Relaxed structures from a DFT study of randomly placed Pt vacancies in PtAl2 (Fm-3m); 5.8 per 100 lattice sites, or 17% of the Pt sites

They can include metastable forms, forms that only their symmetry keeps from distorting, and reference structures, such as a clean host or a free molecule. Many lattices were held, and may come from another functional. Learned potentials proposed many of the starting structures, and made any amorphous part.

A periodic cell (138 Al and 57 Pt atoms), relaxed in PBEsol with the lattice free:
195
Lattice="5.8282 -8.6597 8.6909 -11.763 -8.8093 -2.9745 8.756 -8.781 -11.7181" pbc="T T T"
Al -1.561 -16.061 -13.201
Pt -0.12 -17.512 -11.731
Pt 2.916 -14.72 -11.701
Pt 8.675 -8.74 -11.619
Al 1.445 -18.948 -10.352
Al -1.69 -18.934 -10.291
Al -1.633 -16.082 -10.287
Al 1.393 -16.121 -10.25
Al -4.612 -16.01 -10.337
Al -1.553 -13.267 -10.339
Al 4.338 -13.188 -10.307
Al 7.211 -13.111 -10.287
Al 4.484 -10.288 -10.262
Al 4.285 -16.243 -10.22
Al 1.408 -13.231 -10.247
Al 7.127 -10.142 -10.209
Pt -0.093 -20.301 -8.865
Pt 5.771 -14.664 -8.886
Pt 2.94 -11.698 -8.851
Pt -3.177 -17.388 -8.788
Pt -0.112 -14.725 -8.799
Pt -3.058 -11.86 -8.831
Pt 8.618 -11.603 -8.827
Al 1.369 -21.832 -7.457
Al 4.343 -18.896 -7.517
Al -1.623 -18.883 -7.406
Al 1.348 -18.806 -7.444
Al 4.306 -16.07 -7.389
Al 7.307 -16.053 -7.393
Al -7.292 -13.262 -7.386
Al 1.405 -13.164 -7.398
Al 7.22 -13.159 -7.384
Al -1.461 -13.147 -7.427
Al 10.207 -13.027 -7.368
Al -4.429 -10.281 -7.389
Al -1.556 -10.292 -7.389
Al 4.336 -10.224 -7.375
Al 1.285 -16.153 -7.287
Al -4.75 -16.047 -7.34
Al 4.35 -13.179 -7.34
Al 1.418 -10.284 -7.314
Al 7.223 -10.122 -7.322
Al 4.466 -7.36 -7.312
Al -1.803 -15.913 -7.247
Al -4.277 -13.372 -7.166
Pt 2.822 -20.282 -6.041
Pt 5.792 -17.508 -5.955
Pt 2.83 -14.666 -5.94
Pt 8.762 -14.565 -5.924
Pt -5.825 -11.816 -5.918
Pt -0.116 -11.746 -5.868
Pt 5.797 -11.643 -5.904
Pt -2.962 -8.809 -5.888
Pt 2.92 -8.758 -5.874
Al -1.711 -13.308 -4.657
Al 1.43 -21.81 -4.576
Al 4.261 -21.826 -4.557
Al -1.409 -16.18 -4.603
Al -4.294 -15.863 -4.643
Al 7.262 -21.886 -4.49
Al -1.521 -19.004 -4.517
Al 10.238 -18.972 -4.482
Al 1.336 -18.878 -4.518
Al 4.309 -18.937 -4.485
Al 7.265 -18.948 -4.466
Al 7.285 -16.054 -4.451
Al 13.125 -15.964 -4.495
Al -7.406 -13.174 -4.468
Al 4.321 -13.156 -4.468
Al -4.465 -10.221 -4.517
Al 1.422 -24.68 -4.366
Al 1.367 -16.007 -4.419
Al 4.381 -16.03 -4.438
Al 10.233 -15.982 -4.444
Al 1.462 -13.104 -4.445
Al 7.284 -13.111 -4.445
Al 10.212 -13.045 -4.446
Al -7.314 -10.284 -4.44
Al -1.568 -10.304 -4.376
Al -10.364 -10.236 -4.402
Al 1.384 -10.238 -4.435
Al 4.339 -10.238 -4.418
Al 7.196 -10.161 -4.415
Al 1.376 -7.374 -4.365
Al 4.372 -7.352 -4.401
Al -4.408 -7.3 -4.426
Al -1.494 -7.341 -4.405
Al 1.431 -4.416 -4.365
Al -4.302 -12.962 -4.241
Pt -3.032 -17.509 -3.167
Pt -0.047 -20.465 -3.061
Pt -5.844 -14.61 -3.086
Pt -0.169 -14.506 -3.067
Pt 5.753 -20.449 -3.041
Pt 2.822 -17.486 -3.031
Pt 8.808 -17.528 -2.987
Pt 5.826 -14.559 -2.954
Pt 11.724 -14.531 -2.954
Pt -8.858 -11.696 -2.983
Pt 8.693 -11.57 -2.955
Pt 2.942 -5.892 -2.96
Pt 2.916 -11.642 -2.92
Pt -0.13 -8.883 -2.869
Pt -5.818 -8.815 -2.943
Pt -2.966 -5.894 -2.876
Al -4.267 -10.437 -1.753
Al 1.413 -21.982 -1.664
Al -1.676 -13.008 -1.7
Al -1.546 -18.958 -1.624
Al 1.374 -18.968 -1.587
Al 4.276 -18.978 -1.562
Al 7.216 -18.96 -1.591
Al -4.422 -16.079 -1.589
Al -1.569 -16.061 -1.639
Al 1.36 -15.972 -1.565
Al 1.295 -13.079 -1.563
Al 10.2 -13.078 -1.552
Al 4.28 -16.029 -1.546
Al 7.313 -16.044 -1.542
Al 10.248 -16.026 -1.546
Al -4.524 -13.201 -1.497
Al -7.327 -13.12 -1.549
Al 4.421 -13.076 -1.5
Al 7.301 -13.111 -1.51
Al -10.311 -10.232 -1.478
Al -7.409 -10.197 -1.525
Al 1.421 -10.246 -1.451
Al 4.493 -10.202 -1.547
Al 7.153 -10.127 -1.543
Al -7.332 -7.337 -1.506
Al 1.408 -7.315 -1.504
Al 4.474 -7.297 -1.519
Al 1.46 -4.416 -1.463
Al -1.568 -10.298 -1.355
Al -4.371 -7.448 -1.409
Al -1.516 -7.365 -1.448
Al -4.417 -4.432 -1.438
Al -1.558 -4.345 -1.436
Pt -0.094 -17.485 -0.143
Pt 5.772 -17.489 -0.115
Pt -2.953 -14.554 -0.131
Pt 8.802 -14.582 -0.053
Pt 2.834 -14.472 -0.112
Pt -5.832 -11.577 -0.098
Pt 2.985 -8.767 -0.118
Pt -0.095 -5.84 -0.019
Al -4.23 -10.07 1.127
Al -1.528 -18.995 1.342
Al -4.461 -16.042 1.326
Al 1.395 -16.011 1.323
Al 4.316 -15.99 1.344
Al -1.508 -13.082 1.299
Al 4.38 -13.075 1.333
Al 7.279 -13.071 1.34
Al -7.398 -13.047 1.344
Al 1.36 -12.992 1.316
Al -1.339 -10.255 1.305
Al 4.469 -10.213 1.34
Al 7.343 -10.188 1.349
Al -1.529 -16.032 1.363
Al 7.236 -16.023 1.352
Al -4.422 -13.094 1.366
Al 10.275 -13.118 1.385
Al 1.499 -10.146 1.37
Al -1.562 -7.355 1.37
Al 1.508 -7.255 1.368
Al 4.4 -7.23 1.382
Al 1.371 -4.322 1.438
Pt -2.952 -11.558 2.738
Pt -2.994 -17.495 2.832
Pt -5.918 -14.535 2.803
Pt -0.049 -14.498 2.785
Pt 5.811 -14.515 2.809
Pt 8.784 -11.673 2.824
Pt 2.928 -11.631 2.788
Pt -0.019 -8.738 2.788
Pt 5.874 -8.75 2.819
Pt 2.92 -5.747 2.854
Al -4.443 -13.027 4.246
Al -4.467 -16.005 4.294
Al -1.507 -15.995 4.283
Al 1.445 -13.071 4.278
Al 4.34 -13.09 4.326
Al -1.521 -13.047 4.284
Al -1.475 -10.172 4.297
Al 1.463 -10.166 4.292
Al 4.358 -10.158 4.29
Al 7.324 -10.183 4.337
Al 1.45 -7.248 4.288
Al 4.412 -7.232 4.296
Pt -3.005 -14.517 5.75
Pt -0.002 -11.619 5.782
Pt 5.778 -11.599 5.811
Pt 2.916 -8.693 5.789
Al 4.353 -10.124 7.293

A periodic cell (138 Al and 57 Pt atoms), relaxed in PBEsol with the lattice free:
195
Lattice="8.7059 8.7027 -5.8003 -11.7127 8.7683 -2.9585 0.0376 8.778 14.6699" pbc="T T T"
Al -1.575 16.076 -7.355
Al -4.435 16.104 -7.344
Pt -0.088 11.64 -5.875
Pt -3.005 14.569 -5.916
Al 4.327 7.265 -4.36
Al -4.397 10.211 -4.408
Al -1.521 10.185 -4.383
Al 1.38 10.206 -4.352
Al 7.178 10.26 -4.445
Al -7.365 13.124 -4.387
Al -4.445 13.112 -4.375
Al -1.541 13.125 -4.4
Al 1.38 13.104 -4.392
Al -4.462 16.04 -4.413
Al -1.546 16.001 -4.364
Al 1.382 16.039 -4.371
Al 4.292 10.243 -4.337
Al 4.332 13.167 -4.257
Pt -8.871 11.636 -2.954
Pt 2.857 5.818 -2.884
Pt -5.867 8.757 -2.946
Pt 5.795 8.777 -2.935
Pt -2.947 11.645 -2.884
Pt 2.839 11.69 -2.852
Pt -5.916 14.599 -2.908
Pt -0.063 14.551 -2.877
Pt -2.998 17.479 -2.896
Pt -0.092 8.781 -2.83
Al -7.326 7.292 -1.465
Al -4.375 7.335 -1.485
Al -10.335 10.233 -1.467
Al -7.342 10.237 -1.486
Al -4.429 13.155 -1.457
Al -4.364 4.345 -1.416
Al -1.49 4.332 -1.417
Al 1.375 4.385 -1.402
Al -1.555 7.307 -1.397
Al 1.402 7.294 -1.421
Al 4.309 7.333 -1.401
Al -4.433 10.19 -1.449
Al -1.578 10.174 -1.373
Al 1.358 10.249 -1.363
Al 4.318 10.212 -1.39
Al 7.215 10.166 -1.374
Al -1.468 13.06 -1.424
Al 1.403 13.146 -1.375
Al -7.424 13.151 -1.428
Al -4.429 16.012 -1.393
Al 1.395 16.032 -1.414
Al -1.495 16.058 -1.426
Al -4.448 18.947 -1.412
Al -1.52 18.902 -1.377
Al 4.308 13.148 -1.343
Pt -8.829 8.777 -0.061
Pt -5.79 5.866 -0.005
Pt -5.87 11.67 0.004
Pt -2.974 20.449 0.043
Pt -0.119 5.873 0.071
Pt 2.796 8.797 0.091
Pt 5.804 11.678 0.084
Pt -2.883 14.526 0.054
Pt -0.012 17.449 0.126
Pt -5.918 17.487 0.063
Pt 2.807 14.602 0.177
Al -1.436 10.142 1.274
Al -4.308 7.378 1.408
Al -10.273 10.242 1.428
Al -4.367 10.205 1.409
Al -7.356 13.144 1.446
Al -1.556 4.419 1.506
Al 1.424 4.39 1.486
Al 1.412 7.261 1.505
Al 4.318 7.293 1.516
Al -7.363 10.208 1.469
Al 4.329 10.194 1.535
Al 1.327 13.031 1.52
Al -10.342 13.132 1.489
Al -4.375 13.088 1.498
Al -1.335 13.085 1.452
Al 7.258 13.103 1.544
Al -4.378 16.041 1.479
Al -1.517 16.015 1.522
Al -7.425 16.088 1.536
Al 4.332 16.101 1.546
Al -4.405 18.948 1.508
Al -1.492 18.992 1.496
Al -1.48 21.887 1.513
Al -1.385 7.452 1.628
Al 4.29 13.101 1.576
Al 1.429 18.928 1.55
Al 1.266 10.081 1.665
Al 1.349 15.995 1.676
Pt -0.094 2.936 2.922
Pt -5.818 8.769 2.904
Pt -2.799 11.568 2.852
Pt -8.84 11.7 2.927
Pt -5.87 14.586 2.916
Pt -2.893 5.967 3.004
Pt 2.791 11.591 3.009
Pt 5.809 14.624 2.953
Pt -2.91 17.502 2.99
Pt -5.868 20.414 2.981
Pt -0.015 20.417 2.997
Pt -2.898 23.381 3.03
Pt 2.797 5.889 3.057
Al -1.231 10.076 4.154
Al -4.342 13.061 4.33
Al -10.27 13.214 4.344
Al 1.535 16.105 4.339
Al -4.466 7.317 4.443
Al 1.144 7.279 4.411
Al -7.321 10.215 4.356
Al -4.272 10.156 4.374
Al -7.283 13.083 4.405
Al -1.44 13.056 4.372
Al 4.367 13.091 4.437
Al 1.416 13.165 4.414
Al -4.388 16.015 4.413
Al -1.398 15.973 4.355
Al -7.269 16.091 4.363
Al -7.376 18.941 4.374
Al -4.372 18.98 4.426
Al -1.49 18.971 4.449
Al 1.503 18.971 4.417
Al -4.402 21.874 4.423
Al -1.447 4.488 4.458
Al 4.38 10.213 4.466
Al 7.293 13.164 4.48
Al 7.307 16.023 4.48
Al 4.433 16.057 4.491
Al -1.506 21.843 4.455
Al -1.651 7.477 4.614
Al 1.616 9.954 4.588
Pt 0.033 11.555 5.774
Pt -2.872 14.542 5.816
Pt 2.884 14.609 5.847
Pt -8.779 14.666 5.76
Pt 0.007 17.481 5.813
Pt -5.771 11.582 5.85
Pt -5.862 17.534 5.861
Pt 2.93 20.404 5.935
Pt -0.086 23.384 5.87
Pt 5.873 17.525 5.99
Al 1.599 7.411 7.128
Al -1.363 7.248 7.255
Al -1.435 10.143 7.251
Al -7.284 13.15 7.251
Al -4.355 13.109 7.302
Al -1.404 13.062 7.304
Al 1.457 13.096 7.334
Al -4.347 16.04 7.28
Al -1.451 16.016 7.325
Al -10.2 16.081 7.275
Al -7.318 16.054 7.318
Al -4.375 18.975 7.311
Al -1.46 18.956 7.288
Al -4.392 21.848 7.326
Al -1.496 21.866 7.331
Al -4.398 10.075 7.35
Al 1.488 10.243 7.356
Al 4.353 13.149 7.37
Al 4.356 16.023 7.397
Al 1.462 16.059 7.365
Al 7.335 16.057 7.417
Al -7.368 18.92 7.379
Al 1.423 18.946 7.365
Al 4.388 18.976 7.428
Al 1.439 21.913 7.358
Pt 0.061 8.698 8.72
Pt -2.911 11.573 8.736
Pt -5.83 14.608 8.76
Pt -0.001 14.57 8.809
Pt -2.92 17.527 8.766
Pt -5.868 20.404 8.782
Pt 2.933 11.628 8.852
Pt 5.882 14.588 8.859
Pt 2.918 17.537 8.854
Al -1.387 10.186 10.218
Al -4.321 13.138 10.211
Al -7.257 16.09 10.234
Al -10.139 16.225 10.181
Al -4.342 10.204 10.283
Al 1.458 10.167 10.297
Al -1.452 13.062 10.276
Al 1.442 13.107 10.308
Al 4.366 13.132 10.299
Al -7.268 13.17 10.277
Al -4.343 16.046 10.261
Al -1.453 16.056 10.273
Al 1.412 16.075 10.32
Al -7.314 18.983 10.283
Pt 0.014 11.592 11.827
Pt -2.886 14.574 11.765
Al 1.487 10.12 13.235
Al -1.452 10.233 13.356

A periodic cell (138 Al and 57 Pt atoms), relaxed in PBEsol with the lattice free:
195
Lattice="11.6322 -2.9146 8.7203 2.8893 14.634 0.0454 -5.8769 2.9921 14.6413" pbc="T T T"
Al 1.326 1.455 1.29
Al 4.331 13.149 1.416
Al 1.4 4.207 1.511
Al 1.432 7.337 1.49
Al 1.462 10.22 1.477
Pt 2.796 0.084 2.799
Pt 2.844 5.776 2.897
Pt 2.897 11.73 2.925
Al 1.361 1.526 4.292
Al -1.48 1.537 4.437
Al 4.315 1.452 4.353
Al 1.364 4.416 4.411
Al 4.352 4.379 4.383
Al 4.309 7.295 4.4
Al 7.269 7.284 4.365
Al 1.415 7.356 4.36
Al 1.424 10.248 4.399
Al 4.343 10.236 4.417
Al 7.255 10.24 4.432
Al 4.342 13.202 4.416
Al 7.189 13.21 4.36
Al 1.444 13.162 4.452
Pt 5.782 -0.015 5.831
Pt 2.831 2.923 5.813
Pt 5.822 5.843 5.869
Pt -0.063 5.911 5.862
Pt 8.696 8.739 5.91
Pt 2.873 8.792 5.906
Pt -0.047 11.706 5.91
Pt 5.783 11.721 5.901
Pt 2.879 14.681 5.893
Al 7.292 4.362 7.245
Al 7.246 -1.471 7.34
Al 7.27 1.422 7.315
Al 10.19 1.427 7.307
Al -1.511 1.499 7.339
Al 4.322 1.463 7.318
Al 10.179 4.346 7.336
Al 1.405 4.416 7.331
Al 4.297 4.392 7.302
Al 10.157 7.24 7.326
Al -1.554 7.388 7.266
Al 1.382 7.361 7.347
Al 4.395 7.354 7.343
Al 1.433 1.475 7.361
Al -1.508 4.439 7.359
Al 7.294 7.248 7.408
Al 4.358 10.237 7.425
Al 7.221 10.226 7.371
Al 1.451 10.289 7.352
Al 10.124 10.255 7.354
Al 1.427 13.198 7.39
Al 4.299 13.158 7.389
Al 7.224 13.181 7.4
Pt 8.792 -0.043 8.814
Pt 11.671 2.848 8.787
Pt -0.038 2.948 8.827
Pt 5.819 2.98 8.757
Pt 2.88 5.91 8.791
Pt 11.566 8.755 8.806
Pt 2.84 -0.011 8.869
Pt 5.886 8.723 8.925
Pt 2.846 11.722 8.941
Pt 8.661 11.671 8.89
Pt -0.017 14.635 8.904
Al 7.346 4.501 10.041
Al -1.471 7.409 10.146
Al 4.35 1.522 10.217
Al 7.247 1.455 10.194
Al 10.181 4.395 10.157
Al -1.534 4.483 10.213
Al 4.391 4.464 10.233
Al 9.977 7.346 10.222
Al 1.406 7.378 10.224
Al 1.284 10.225 10.23
Al 13.098 10.287 10.188
Al 10.289 -1.393 10.31
Al -1.481 1.507 10.302
Al 1.437 1.522 10.31
Al 10.138 1.504 10.283
Al 1.425 4.437 10.268
Al 4.335 7.308 10.309
Al 10.194 10.248 10.293
Al -1.379 10.33 10.298
Al 4.423 10.27 10.282
Al 7.219 13.148 10.326
Al -1.549 13.222 10.306
Al 10.132 13.193 10.289
Al 7.224 7.145 10.376
Al 7.377 10.103 10.412
Al 1.349 13.152 10.401
Al 4.316 13.174 10.404
Pt 8.625 3.038 11.642
Pt 11.532 5.925 11.62
Pt 5.768 0.035 11.703
Pt 2.951 3.013 11.739
Pt -0.05 5.956 11.672
Pt -2.915 8.851 11.671
Pt 2.852 8.872 11.675
Pt 11.662 11.734 11.698
Pt -2.949 2.991 11.75
Al 7.118 4.602 12.936
Al 7.266 7.503 13.03
Al 7.176 10.395 13.042
Al -1.445 1.509 13.136
Al 10.114 1.536 13.101
Al 7.212 1.565 13.125
Al -1.463 4.493 13.13
Al 10.102 4.467 13.116
Al 4.36 7.38 13.109
Al 10.128 7.376 13.13
Al 1.361 10.312 13.147
Al 10.137 10.261 13.144
Al 4.303 10.356 13.123
Al 1.335 13.23 13.065
Al 4.254 13.324 13.062
Al 4.387 1.539 13.19
Al 1.414 1.592 13.154
Al 4.482 4.442 13.171
Al 1.456 4.509 13.156
Al -4.341 7.381 13.203
Al -1.515 7.356 13.161
Al 1.457 7.36 13.181
Al -1.493 10.322 13.165
Al -1.518 13.186 13.171
Al 7.179 13.225 13.177
Al 10.15 13.19 13.167
Al -1.573 16.209 13.23
Al -4.298 4.503 13.26
Pt 8.574 5.938 14.539
Pt 5.806 8.884 14.538
Pt 2.836 11.835 14.522
Pt 8.671 0.08 14.572
Pt -0.063 3.028 14.605
Pt 3.007 5.887 14.628
Pt -0.066 8.829 14.607
Pt -2.956 11.748 14.642
Pt 8.651 11.725 14.58
Pt -0.063 14.695 14.582
Pt 5.727 14.701 14.593
Al 4.303 1.512 16.035
Al 7.177 1.535 16.004
Al -1.581 4.499 16.001
Al 7.099 4.499 16.013
Al -1.54 7.369 16.048
Al 1.432 7.356 16.047
Al 4.296 10.346 16.028
Al 1.405 1.549 16.086
Al 1.441 4.471 16.07
Al 10.142 7.303 16.087
Al 4.386 7.43 16.065
Al 7.21 7.413 16.06
Al -1.519 10.278 16.131
Al 1.42 10.32 16.072
Al 7.224 10.297 16.125
Al 10.135 10.298 16.093
Al -1.508 13.235 16.115
Al 1.384 13.234 16.092
Al 4.277 13.248 16.092
Al 7.213 13.217 16.078
Al 10.126 13.186 16.103
Al 1.355 16.177 16.121
Al 4.448 4.494 16.159
Pt 5.768 0.083 17.495
Pt 2.934 3.016 17.516
Pt 8.598 3.062 17.451
Pt -0.099 5.905 17.5
Pt 2.888 8.819 17.534
Pt 8.705 8.774 17.567
Pt -0.063 11.758 17.576
Pt 5.738 11.777 17.562
Pt 2.824 14.71 17.59
Al 1.426 1.541 19.012
Al 4.336 1.518 19.027
Al 7.237 1.534 18.97
Al 1.383 4.441 18.989
Al 7.19 4.469 18.992
Al 4.323 7.306 18.954
Al 7.171 7.342 18.963
Al 1.382 7.359 18.977
Al 4.29 10.313 19.022
Al 7.204 10.281 19.016
Al 7.202 13.242 19.029
Al 10.114 13.25 19.006
Al 4.342 4.42 19.057
Al 4.287 13.24 19.069
Pt 5.817 2.962 20.523
Pt 2.87 5.895 20.467
Pt 5.718 8.786 20.467
Pt 8.662 11.774 20.504
Pt 5.765 14.701 20.57
Al 7.216 7.339 21.92
Al 7.163 10.287 21.93
Al 4.386 1.466 22.011
Al 7.197 13.196 21.994
